First-principles data

wurtzite gallium mononitride, complex formed by F on the N site and Sn on the Ga site, net charge +1, C1 with pseudo-Cs symmetry; r2SCAN meta-GGA; average distance between the defect F atom and 2 neighboring Ga atoms: 2.030 Å; net μ_spin: 0 μB